DFT (r2SCAN) predicts that KTi3N4 (#194) has a formation enthalpy of -1.53 eV per atom.
r²SCAN+rVV10 predicts that Si4TeBr6 (#82) has a formation enthalpy of -0.55 eV per atom.
r²SCANh predicts that Ag32N15S8O16F (P1) has a formation enthalpy of -0.06 eV per atom.
r²SCAN+rVV10 predicts that Rh5CuIn6 (#164) has a formation enthalpy of -0.42 eV per atom.